First-principles data

We ran DFT-LDA on WOBr3 (space group C2/m) and found that its computed energy gap is 0.00 eV.

When BiTeF (space group P3m1) is calculated with HSE06+D3, the computed energy gap is 1.73 eV.

When zinc-blende beryllium sulfide (space group F-43m, cubic) (under biaxial strain of -3% in the (001) plane) is calculated with PET-OMat-S (machine-learned potential) (remark: without LO-TO splitting), the highest optical phonon frequency at Γ is 586 1/cm.

When In2ZnAg2Se4S (space group Cm, monoclinic) is calculated with PET-OMat-S (machine-learned potential), the Voigt–Reuss–Hill shear modulus is 16.55 GPa, the Hill-averaged Young's modulus is 44.45 GPa, the Hill-averaged Poisson ratio is 0.343, the speed of sound (longitudinal, polycrystalline) is 3.622 km/s, the aggregate shear-wave velocity VS is 1.771 km/s and the θD^el is 197.4 K.